LDA on r²SCAN+rVV10 geometries gives a free-standing (100) slab of polar orthorhombic (Pca21) HfO2 with 6 cation layers (polar axis along c, 1×2 supercell, clean surfaces, 2 Nd substituting for Hf in the second cation layer, 1 O vacancy, both per 51 Å² supercell) (remark: not checked against measurements; the doped film is only metastable) a solution energy (taking up hexagonal Nd2O3 and giving off monoclinic HfO2) of 0.509 eV per Nd and a change on doping in the vacuum-level step (face near the dopants minus far face) of -0.89 eV.

r²SCAN+rVV10 predicts that a freestanding ZrO2 membrane with (101) faces and 6 cation layers, derived from the tetragonal P42/nmc polymorph (indexed using lattice parameters 3.6, 3.6 and 5.2 Å, nothing adsorbed, 2 Nd-for-Zr substitution(s) with 1 O vacancy per 45 Å² cell, dopants at the film center) (remark: not checked against measurements; the doped film is only metastable; includes a rearrangement of a face) has a solution energy (taking up hexagonal Nd2O3 and giving off monoclinic ZrO2) of -0.014 eV per Nd and a magnitude of the change on doping in the vacuum-level step of 0.53 eV.

r²SCAN+rVV10 gives a free-standing (101) film of 6 cation layers cut from anatase (I41/amd) TiO2 (2×1 cell, bare, doped with 2 Nd for Ti and 1 O vacancy per 39 Å² cell, dopants in the second cation layer) (remark: not checked against measurements; includes a move of the O vacancy to the surface) a solution energy (taking up hexagonal Nd2O3 and giving off rutile TiO2) of 0.564 eV per Nd and a change on doping in the vacuum-level step (face near the dopants minus far face) of -0.25 eV.